clean W(110), reaction ZrCp(NMe2)3 → C11H22N3Zr* + H* (by C-H scission; ZrCp(NMe2)3 = (cyclopentadienyl)tris(dimethylamido)zirconium) at a full inhibitor layer of butanethiol (bound by BuSH → C4H9S* + ½ H2; 6.1 per nm²), less one molecule per cell,, 1.48 nm² cell
functional: r2SCAN+rVV10
remark: not checked against measurements; from a constrained structure, not a true saddle; the reference layer relaxed to a lower form
transition-state energy (relative to the separated reactants): 4.28 eV
activation barrier (from the adsorbed state): 4.92 eV
shift of the transition-state energy by the inhibitor (inhibited less uninhibited surface, each at its best site): 7.80 eV